Simulation summary

Formula  Space group  System  Theory  Result
Ti2MoCr  Pmma, orthorhombic  -  r²SCAN  largest atom-resolved magnetic moment 2.96 μB; μ_0M_s 0.00 T; modulus of the electron spin polarization P(E_F) 0.00 %
Ba3Ir2O9  R-3c, rhombohedral  -  r²SCAN  largest atom-resolved magnetic moment 0.95 μB; μ_0M_s 0.00 T; FM stabilisation energy against the most favourable competing order -80 meV per magnetic atom
PdAgGa2  P4/nmm, tetragonal  -  r²SCAN  ρ_calc 8.58 g/cm3; energy relative to the most stable decomposition products 25 meV per atom; E_coh 3.48 eV per atom; DOS(E_F) 0.32 per eV per atom
ZnBe2Si3N6  C222, orthorhombic  -  r²SCAN  ρ_calc 3.89 g/cm3; energy relative to the most stable decomposition products 54 meV per atom; E_coh 5.52 eV per atom
Sr3ThFe4Sn12  Pm-3n, cubic  -  r²SCAN  mean atomic volume 23.9 Å^3/atom
NiPd3Cu2  Cmmm, orthorhombic  -  PBEsol  ρ_calc 10.85 g/cm3; energy relative to the most stable decomposition products 36 meV per atom; DOS(E_F) 0.87 per eV per atom
AuSiNS  Pca2_1, orthorhombic  -  r2SCAN+rVV10  ρ_calc 7.32 g/cm3; energy relative to the most stable decomposition products 148 meV per atom; E_coh 4.73 eV per atom; DOS(E_F) 0.09 per eV per atom
TiSeF8  P-1  -  r2SCAN+rVV10  ρ_calc 3.30 g/cm3; energy relative to the most stable decomposition products -3 meV per atom; E_coh 4.22 eV per atom
Ca2RuIn  P-42m, tetragonal  -  the learned potential PET-MAD, at its own relaxed structure and not DFT's  V_0 (MLIP-relaxed structure) 27.47 Å^3/atom; MLIP formation energy (MLIP-relaxed structures) -0.074 eV per atom; machine-learned force field energy above the hull of competing phases at MLFF-optimised geometries 284 meV per atom
Re2PCl13  P2_1/m, monoclinic  -  r2SCAN+rVV10  bulk modulus 12 GPa
ordered Sc0.8In0.2N  I4/mmm, tetragonal  -  r²SCAN  ρ_calc 4.60 g/cm3; energy relative to the most stable decomposition products 353 meV per atom; E_coh 5.66 eV per atom
MnV11N6H2  Pm, monoclinic  double counting: following, bands: r2scan, kelvin: 600  r2SCAN+DMFT at 600 K  relative DMFT spectral weight of the magnetic ions at the poorer gap edge (taken as 0 for no gap or a gap set by a wide band) 0.00 %